Computed values

At the r2SCAN meta-GGA level, MgCu2Zn3 (P63/mmc) shows a ħω_p of 7.78 eV, an rms band velocity at the Fermi level of 12.1 ×10⁵ m/s, a λ × ρ0 of 10.3 ×10⁻¹⁶ Ω m², a minimum unscreened plasma frequency of 6.77 eV, a maximum plasma energy ħω_p of 8.23 eV and a ρλ along the most favorable axis of 9.45 ×10⁻¹⁶ Ω m².
At the r2SCAN meta-GGA level, Ti6Al2N (I4/mmm, No. 139) shows a ħω_p of 1.92 eV, an rms band velocity at the Fermi level of 1.56 ×10⁵ m/s, a λ × ρ0 of 22.7 ×10⁻¹⁶ Ω m², a minimum unscreened plasma frequency of 1.73 eV, a maximum plasma energy ħω_p of 2.01 eV and a ρλ along the most favorable axis of 20.9 ×10⁻¹⁶ Ω m².
According to r2SCAN meta-GGA, HfZrRhCu (Amm2, No. 38) has a ħω_p of 3.10 eV, an rms band velocity at the Fermi level of 2.76 ×10⁵ m/s, a λ × ρ0 of 15.8 ×10⁻¹⁶ Ω m², a minimum unscreened plasma frequency of 2.97 eV, a maximum plasma energy ħω_p of 3.27 eV and a ρλ along the most favorable axis of 14.6 ×10⁻¹⁶ Ω m².
According to r2SCAN meta-GGA, Sc3Ag2Zn4 (C2/m) has a ħω_p of 4.41 eV, an rms band velocity at the Fermi level of 5.00 ×10⁵ m/s, a λ × ρ0 of 13.5 ×10⁻¹⁶ Ω m², a minimum unscreened plasma frequency of 3.54 eV, a maximum plasma energy ħω_p of 5.45 eV and a ρλ along the most favorable axis of 9.36 ×10⁻¹⁶ Ω m².
At the r2SCAN meta-GGA level, rock-salt AgF (Fm-3m) shows a ħω_p of 0.48 eV, an rms band velocity at the Fermi level of 1.79 ×10⁵ m/s and a λ × ρ0 of 494 ×10⁻¹⁶ Ω m².
At the r2SCAN meta-GGA level, LaZrAsO (P4/nmm) shows a ħω_p of 3.28 eV, an rms band velocity at the Fermi level of 4.06 ×10⁵ m/s, a λ × ρ0 of 19.8 ×10⁻¹⁶ Ω m², a minimum unscreened plasma frequency of 0.49 eV, a maximum plasma energy ħω_p of 4.01 eV and a ρλ along the most favorable axis of 13.3 ×10⁻¹⁶ Ω m².
According to r2SCAN meta-GGA, CaSc3Zn4 (P4/mmm, No. 123) has a ħω_p of 4.08 eV, an rms band velocity at the Fermi level of 4.54 ×10⁵ m/s, a λ × ρ0 of 14.1 ×10⁻¹⁶ Ω m², a minimum unscreened plasma frequency of 3.33 eV, a maximum plasma energy ħω_p of 4.40 eV and a ρλ along the most favorable axis of 12.1 ×10⁻¹⁶ Ω m².
At the r2SCAN meta-GGA level, Ba2ZnAl2 (Immm, No. 71) shows a ħω_p of 3.06 eV, an rms band velocity at the Fermi level of 4.49 ×10⁵ m/s, a λ × ρ0 of 25.4 ×10⁻¹⁶ Ω m², a minimum unscreened plasma frequency of 1.10 eV, a maximum plasma energy ħω_p of 4.26 eV and a ρλ along the most favorable axis of 14.8 ×10⁻¹⁶ Ω m².
At the r2SCAN meta-GGA level, CrB-type HfAl shows a ħω_p of 4.83 eV, an rms band velocity at the Fermi level of 5.74 ×10⁵ m/s, a λ × ρ0 of 12.7 ×10⁻¹⁶ Ω m², a minimum unscreened plasma frequency of 3.60 eV, a maximum plasma energy ħω_p of 6.51 eV and a ρλ along the most favorable axis of 7.11 ×10⁻¹⁶ Ω m².
At the r2SCAN+U level, SrAmHfTiO6 (F-43m, No. 216) shows a ħω_p of 0.43 eV, an rms band velocity at the Fermi level of 1.36 ×10⁵ m/s, a λ × ρ0 of 428 ×10⁻¹⁶ Ω m² and a spin polarization of the current of 100 %.
According to r2SCAN meta-GGA, Pd2GeAs (Pmc2_1, No. 26) has a ħω_p of 4.88 eV, an rms band velocity at the Fermi level of 6.03 ×10⁵ m/s, a λ × ρ0 of 13.1 ×10⁻¹⁶ Ω m², a minimum unscreened plasma frequency of 4.46 eV, a maximum plasma energy ħω_p of 5.48 eV and a ρλ along the most favorable axis of 10.5 ×10⁻¹⁶ Ω m².
According to r2SCAN+rVV10, Li3Cr2PaTe6 (C2/m, No. 12) has a ħω_p of 1.35 eV, an rms band velocity at the Fermi level of 2.49 ×10⁵ m/s, a λ × ρ0 of 72.6 ×10⁻¹⁶ Ω m², a minimum unscreened plasma frequency of 0.66 eV, a maximum plasma energy ħω_p of 1.68 eV and a ρλ along the most favorable axis of 48.9 ×10⁻¹⁶ Ω m².